Calculated properties

compound, case, method, remark, result
"an NbOI2-type monolayer of TaOClI (Cl and I on alternate bridges, with the metals paired across Cl)", relaxed from a polar start, r²SCAN+rVV10, not checked against measurements; it has no polar well, "lattice parameter along the M–O–M chain direction 3.850 Å; lattice constant along the halogen-bridged axis 7.116 Å; vertical distance between the topmost and bottommost atoms 3.93 Å; dimerization of the metal atoms, long minus short metal–metal separation across the halogen bridges 1.314 Å"
single-layer NbOI2 sheet with the NbOI2-type lattice, "+1% equibiaxial strain, relaxation seeded with a polar structure", DFT-LDA, not checked against measurements, "lattice parameter along the M–O–M chain direction 3.872 Å; lattice constant along the halogen-bridged axis 7.476 Å; vertical distance between the topmost and bottommost atoms 4.51 Å; dimerization of the metal atoms, long minus short metal–metal separation across the halogen bridges 1.245 Å; in-plane 2D polarization 66 pC/m; cation effective charge over the full polar displacement 10.2 e"